DFT results

Compound  Space group  Case  Theory  Remark  Result
Al6CuPt  P4/mmm, No. 123  -  r²SCAN  -  density of states N(E) averaged over approximately E_F ± 0.2 eV 0.374 states/eV per atom
Be2CdHgSe4  I-4, No. 82  -  mTASK  -  calculated smallest direct gap 2.420 eV
Al6N5P  P31m, No. 157  -  PBEsol  without LO-TO splitting  highest optical phonon frequency at Γ 719 1/cm
Hf5Ta2  I4/mmm, No. 139  -  PET-MAD-S 1.6 (machine-learned potential)  without LO-TO splitting  highest optical phonon frequency at Γ 155 1/cm
Bi2S2Se  Immm, No. 71  -  PET-OMat-S+D3(BJ) (machine-learned potential)  -  lowest optical-branch frequency at the BZ center (negative for an imaginary mode) 33.24 1/cm
MoPt4W  P4/mmm, No. 123  uniaxial strain ε = +1.6% along [001]  PBEsol  doubtful  ΔE vs. the undeformed cell 3.784 meV atom⁻¹
CNZr4  Cmmm, No. 65  (010) in-plane biaxial strain of -2%  PET-OMAD-S (machine-learned potential)  -  lowest optical-branch frequency at the BZ center (negative for an imaginary mode) -120.5 1/cm
Al2In2NP3  C2, No. 5  -  HSE06  -  calculated energy gap 1.3 eV